amorphous form of InGaZnO4, In atom (neighbours O at 2.09, 2.11, 2.12, 2.25 and 2.28 Å; nearest metal Zn at 3.06 Å; 4.1 Å from the defect) at an O vacancy holding one H (charge 0; as H on metal; the missing O was bonded to 1 In, 1 Ga and 2 Zn; nearest metals Ga at 2.0 Å, Zn at 2.2 Å, In at 2.3 Å, Zn at 2.4 Å and In at 3.5 Å); HSE06 on r2SCAN geometries (remark: a learned potential made the glass; it may ionize in a larger cell; this form is never the stable one in HSE06); atomic s spin population ρs in the PAW sphere 0.007 electrons; on-site p spin magnetisation within the PAW radius 0.003 electrons; d component of the site-projected spin magnetisation (PAW sphere) 0.001 electrons
interstitial H near the interface of HfO2/SiO2 on Si(001) (model 2), 0.6 Å into the Si from interface 4, the lower (001) face of Si against SiO2, bonded to 1 O at charge +1, bonded to 1 Hf + 1 Si at charge -1, Fermi level at the VBM of Si, against H2 molecules; HISS (remark: one site in one model; its depth differs with its charge; not checked against measurements); ΔHf (q = +1) -0.48 eV; ΔHf (q = -1) 2.01 eV
monoclinic HfO2 (P21/c), Nb on Hf's site next to Sr on Hf's site, in its lowest form at each charge; r2SCAN meta-GGA (remark: the pair may not be bound; the supercell may bias an open shell's anisotropy; not checked against measurements); lowest eigenvalue of the elastic dipole tensor in charge state -3, with the Fermi level at the VBM (positive for lattice expansion) 16.1 eV; elastic dipole tensor, middle principal component, q = -3, EF at VBM, positive if the defect expands the lattice 20.1 eV; largest principal elastic dipole component, q = -3, Fermi level referenced to and set at the VBM (positive sign for lattice dilation) 32.1 eV
atomic O adsorbed on Al-terminated γ-TiAl(110) precovered with 17.5 Al per nm², 1.37 nm² cell; rev-vdW-DF2; Bader net charge Q_ads -1.67 e; adsorbate-induced work function change 0.08 eV; highest harmonic wavenumber of the adsorbate 671 1/cm
amorphous Ga-Zn oxide (Ga:Zn = 1:5), 78 O atoms, defect-free, quenched sample 4; r2SCAN meta-GGA (remark: not checked against measurements; a learned potential made the glass); atom-to-atom spread (1σ) of the initial-state O 1s shift 0.31 eV; minimum minus mean O 1s binding energy in the initial-state approximation -0.52 eV; highest initial-state O 1s core-level shift (CLS) with respect to the atoms' mean binding energy 0.91 eV
the gas-phase reaction PtO2 → PtO + O; a collision-limit estimate on CCSD(T)//PBE0-D3(BJ) with Lindemann falloff (remark: not checked against measurements; a large T1 diagnostic; the program warned about an electronic state); upper bound on the rate constant as log10(k/s⁻¹), 300 °C, 100 Pa N2 -33.0
4H-SiC(0001), with one OH on each top Si atom, band of the O-H stretch of hydrogen-bonded OH bonded to Si (the 3rd highest in wavenumber of 3 such; one mode per cell) at the reacting site after the step O-H* + Hf(NMe2)4 → O-Hf(NMe2)3* + HNMe2, 1.0 nm² cell; rev-vdW-DF2 (remark: not checked against measurements; an idealized termination; the product may have lower forms); IR band intensity per simulation cell (electric field along the surface normal) 620 km/mol
monoclinic gallium oxide, point defect Fe_Ga, charge -1, spin 2, on the Ga site with 6 O at a mean 2.00 Å, about Cs symmetry, nucleus: Ga with 4 O at 1.80 to 1.88 Å, 3.28 Å from the atom with the most spin, mean of 2 alike; HSE06 hybrid DFT (remark: rough, as it's sensitive to the k-mesh; the isotropic part lacks core polarization); smallest-magnitude principal value of the ⁶⁹Ga hyperfine tensor 1.47 MHz; gallium-69 hyperfine parameter along the principal axis of second-strongest coupling 1.99 MHz; principal value of A(⁶⁹Ga) with the greatest magnitude 3.11 MHz